hexagonal GaN, Ba on the Ga site (BaGa), defect charge of -1 | HSE06 hybrid DFT (remark: from a small supercell, whose images affect the defect strongly) | on-site force constant of Ba along the softest direction 14.7 eV/Å² | on-site IFC of Ba (intermediate axis) 14.7 eV/Å² | Ba self-force constant along the stiffest principal axis 15.3 eV/Å²